transition-state theory on HSE06-D3(BJ)//r2SCAN+rVV10 gives the reaction O-H* + Ru(tmm)(CO)3 → O-Ru(CO)3(tmm·H)* (Ru(tmm)(CO)3 = tricarbonyl(trimethylenemethane)ruthenium) at a full inhibitor layer of trimethoxy(propyl)silane (bound by Si(nPr)(OMe)3 + H* → SiC5H13O2* + CH4O; 2.8 per nm²), less one molecule per cell, on amorphous SiO2 with 4.1 OH per 100 Å² of surface (supercell area 1.45 nm², p_gas = 10 Pa) (remark: not checked against measurements; an unconfirmed saddle; one patch of a glass that a learned potential made; the slab has a lower form; with estimated vibrations) a kB T² d ln k/dT for the reaction from the adsorbed state at 250 °C of 1.55 eV, a log10 of the forward rate constant from the adsorbed state (s⁻¹) at 250 °C of -2.9, a log10 of the backward rate constant (s⁻¹) at 250 °C of 4.0 and a lg(rf / s⁻¹) per site, reverse reaction excluded, T = 250 °C of -9.2.

ωB97M-V//ωB97X-D3(BJ) predicts that the gas-phase dissociation RhCp(CO)(SMe2)⁺ → RhCp(CO)⁺ + Me2S (remark: not checked against measurements) has a dissociation energy (T = 0 K) of 2.10 eV.

HSE06 on r2SCAN+rVV10 geometries predicts that zinc blende GaN with La on 4.17% of the cation sites (stress-free, one quasi-random Ga46La2N48 cell) (remark: this method missed its lab check) has a theoretical bandgap energy (counting any defect levels) of 2.99 eV.

CCSD(T)//ωB97X-D3(BJ) predicts that the homogeneous gas-phase silylation step Ti(CH3)Cl3 + SiH4 → Ti(SiH3)(CH3)Cl2 + HCl (remark: not checked against measurements; its basis overbinds saddles with such heavy atoms, so the barrier is probably too low) has an enthalpy of the singlet transition state relative to the separated reactants at 298 K of 191.8 kJ mol⁻¹.

DFT-r2SCAN gives an O atom (neighbours Zn at 2.01 Å (which has 4 O), In at 2.10 Å (5 O), In at 2.12 Å (3 O); 2.85 Å from the defect) at an O vacancy (charge +1; the missing O was bonded to 1 In and 2 Zn; nearest metals In at 1.4 Å, Zn at 2.5 Å, Zn at 2.8 Å, In at 3.0 Å and Zn at 3.2 Å) in amorphous indium gallium zinc oxide with an atomic ratio of In:Ga:Zn = 2:1:3 (remark: a learned potential made the glass; this form is never the stable one in HSE06) a s-orbital spin population in the atom's PAW sphere of 0.007 electrons and a p-projected spin density integrated over the atomic PAW sphere of 0.065 electrons.

ωB97M-V//ωB97X-D3(BJ) predicts that gaseous CuCl(vtms) (name: chloro(vinyltrimethylsilane)copper) (remark: not checked against measurements; the double hybrid and the other functionals disagree) has a vertical IP of 9.21 eV and an adiabatic ionization energy (rearranged cation) of 8.78 eV.

r2SCAN+rVV10 gives the etch reaction 1/2 In2O3(s) + 3 HCl(g) + CH3CN(g) → InCl3(CH3CN)(g) + 1.5 H2O(g) of periodic bulk crystal of In2O3 in Ia-3 (remark: the last uptake includes an O atom's return to its site) a ΔE_rxn per atom removed (overall reaction) of -1.04 eV.

transition-state theory on rev-vdW-DF2//r2SCAN+rVV10 predicts that MoO2Cl2 adsorbed on a full inhibitor layer of (dimethylamino)trimethylsilane (bound by SiMe3(NMe2) + H* → SiC3H9* + C2H7N; 2.7 per nm²), less one molecule per cell, on OH-terminated a-WO3 (4.1 OH/nm²) as a model for tungsten native oxide (lateral cell area: 1.46 nm²) (remark: not checked against measurements; one patch of a glass that a learned potential made; with estimated vibrations) has a log10 of the first-order rate constant for molecular desorption in s⁻¹ at 250 °C of 12.4.

DFT-PBEsol gives the point defect He_i in 4H-carborundum (lowest-energy state along the hop path) (remark: a rival form or path lies close; not checked against measurements) a defect relaxation volume for q = 0 of 3.3 Å3.

ωB97M-V/C-PCM//B3LYP-D4 predicts that Si cluster model Si(SiH3)2(OH)-H undergoing Si-H oxidation by H2O2 in water (reactants plus 3 explicit H2O, etchant conc. 1 M, multistep oxidative route) (remark: this method missed its lab check; probably too high, as this functional overestimates saddles with a long O-O bond) has an effective activation Gibbs energy at 25 °C (maximum rise above the lowest preceding minimum, reactants included) of 129.7 kJ mol⁻¹ and a per-bond log10 TST rate (rate in s⁻¹) for 1 M etchant at T = 25 °C of -9.9.

rev-vdW-DF2 gives CH3 on Rh(111) with 6.0 preadsorbed CO per nm² (simulation cell of 1.01 nm² in the surface plane) (remark: this method missed its lab check on clean surfaces) an adsorption energy (negative values indicate binding) of -2.11 eV and a weakening of adsorption relative to the clean surface (positive if weaker) of 0.02 eV.

ωB97M-V//ωB97X-D3(BJ) gives gaseous Zn(hfac) (name: (hexafluoroacetylacetonato)zinc) (remark: not checked against measurements) an IE_ad of 7.81 eV.

DFT-HSE06 predicts that interstitial H next to interstitial H in cubic Y2O3 in Ia-3 (in its lowest form at each charge) (remark: the pair may not be bound; not checked against measurements) has a lowest principal elastic dipole moment at charge +2 and EF = Ev (positive sign: defect expands the lattice) of 3.4 eV, an intermediate principal double-force moment of the defect (elastic dipole, positive = expansive), charge +2, Fermi level at the top of the valence band of 5.1 eV and a maximum eigenvalue of the elastic dipole tensor Pij for q = +2 and EF = E_VBM (positive = expansive) of 8.3 eV.

transition-state theory on ωB97M-V//r2SCAN+rVV10 gives the reaction O-GaMe2* + H2O → O-GaMe(OH)* + CH4 (co-reactant's ligand exchange; following O-H* + GaMe3 → O-GaMe2* + CH4; the grafted Ga is bonded to two O of the surface) on amorphous InGaZnO4 with 6.9×10¹⁴ OH/cm² (1.16 nm² slab cell) (remark: r2SCAN+rVV10 missed its lab check on barriers; a lower path may exist; one patch of a glass that a learned potential made; other bonds change too; the barrier may be largely the molecule's release from another site) a decadic logarithm of the rate per available site in 1/s, from the gas phase over the barrier, at 1 Torr and 200 °C of -5.2, a decadic logarithm of the rate per available site in 1/s, from the gas phase over the barrier, at 1 Torr and 300 °C of -4.0, a decadic logarithm of the rate per available site in 1/s, from the gas phase over the barrier, at 1 Torr and 400 °C of -3.2, a log10 of the rate constant in s⁻¹ from the adsorbed state at 100 °C of -7.8, a log10 of the rate constant in s⁻¹ from the adsorbed state at 200 °C of -3.5 and a log10 of the rate constant in s⁻¹ from the adsorbed state at 300 °C of -0.7.

DFT-HSE06 gives interstitial Ti in zinc-blende GaSb in F-43m (remark: a lower state may be missing; a further charge may be stable; this method missed its lab check) a lowest stable net charge of 0.00 e.

DFT-r2SCAN predicts that an In atom (bonded to 4 O at 2.04 to 2.10 Å) in amorphous indium gallium zinc oxide with an atomic ratio of In:Ga:Zn = 4:2:3 (quenched structure 6, no defects) (remark: such values missed their lab check, which had only other elements; a learned potential made the glass) has a C_Q(¹¹⁵In) of 171 MHz and an EFG asymmetry parameter η of 0.40.

ωB97M-V//ωB97X-D3(BJ) predicts that the gas-phase reaction Si(OCH3)3(CH2CH2CH3) + SiF(OH)(OSiH3)2 → Si(OCH3)2(CH2CH2CH3)(OSiF(OSiH3)2) + CH3OH (second reactant: a molecular model of a silanol beside a fluoride; surface modeled: silica) (remark: not checked against measurements) has a H(products) − H(reactants) at 298 K of -38.0 kJ mol⁻¹, a reaction Gibbs energy ΔrG at 100 °C and 1 bar of -17.1 kJ mol⁻¹, a reaction Gibbs energy ΔrG at 200 °C and 1 bar of -11.9 kJ mol⁻¹, a reaction Gibbs energy ΔrG at 300 °C and 1 bar of -6.8 kJ mol⁻¹ and a reaction Gibbs energy ΔrG at 400 °C and 1 bar of -1.7 kJ mol⁻¹.

DFT-r2SCAN predicts that W on Zr's site in a stack of orthorhombic Hf0.5Zr0.5O2 between W(001) electrodes with 6.0 more O per nm² (2.6 Å from the electrode's outer plane at interface 1, at a site bonded to 7 O, 7.5×10¹³ per cm²) (remark: one site in one model) has a ΔN_Bader of the electrode due to the defect (positive for electrons gained) of 0.20, a nearest-neighbour distance of the W atom (W–O) of 1.98 Å and a charge state of the W atom by Bader charge partitioning of 2.41 e.

DFT (LDA) predicts that charge-compensated La/Ce co-doped polar orthorhombic ZrO2 (Pca2_1) with La on 6.25% and Ce on 3.12% of cation sites and vacancies on 1.56% of O sites (zero stress, single Zr29La2CeO63 SQS cell, homogeneous polarization switching with polar and spacer layers interchanged) (remark: not checked against measurements) has a polarization reversal barrier of 27.7 meV per formula unit, a ΔE between final and initial polarization states, E_final − E_initial, with dopants kept on their original sites of 19.0 meV per formula unit and a spontaneous polarization Ps (half the switched charge along c) of 45.5 μC/cm2.

r2SCAN-D4//ωB97X-D3(BJ) gives gaseous SiH3(Me-amd) (name: (N,N'-dimethylacetamidinato)silane) (remark: not checked against measurements; the ion is at best metastable) an E(neutral) − E(anion) at the anion's equilibrium geometry of 0.78 eV.

ωB97M-V/SMD//B3LYP-D4 gives the aqueous cleavage of the Si-C bond of Si(CH2SiH3)2(OH)-CH2SiH3 (a cluster model of SiC or SiCO) by F⁻ (3 further explicit waters, etchant at 1 mol/L, associative path) (remark: this method missed its lab check; the change with temperature is unreliable) an effective activation Gibbs energy at 80 °C (maximum rise above the lowest preceding minimum, reactants included) of 156.6 kJ mol⁻¹ and a per-bond log10 TST rate (rate in s⁻¹) for 1 M etchant at T = 80 °C of -10.3.

DFT (LDA) predicts that wurtzite GaN with substitutional Mg on 6.25% of cations, charge-compensated by N vacancies on 2.08% of the N sublattice (cell and ions relaxed to zero stress, one Ga45Mg3N47 SQS cell, single ferroelectric domain) (remark: not checked against measurements) has a 33 component of the piezoelectric stress tensor e of 0.88 C/m², a 31 component of the piezoelectric stress tensor e of -0.50 C/m², a 15 component of the piezoelectric stress tensor e of -0.34 C/m² and a piezoelectric stress constant e31,f of a clamped thin film of -0.73 C/m².

ωB97X-D3(BJ) predicts that gaseous [GaH3]2 (name: gallium trihydride dimer) has a net charge on each Ga atom from Hirshfeld population analysis of 0.31 e, a minimum Hirshfeld charge on a single H atom of -0.11 e and a highest Hirshfeld charge on any H atom of -0.09 e.

DFT-r2SCAN gives wurtzite Al0.67Sc0.33N alloyed with Ga at 16.7% of the cation sites ((0001)-oriented film at +3% epitaxial strain, biaxial, one Al24Sc16Ga8N48 special quasirandom structure, uniform switching through the hexagonal layered (h-BN-type) phase) a spontaneous polarization Ps (half the switched charge along c) of 92.7 μC/cm2.